{"compound": "Co3Cu5(11-20)", "space_group": "No. 166", "system": "thickness t = 6.2 Å", "method": "r²SCAN", "remark": "doubtful", "spin polarization near the Fermi level [%]": -44.01}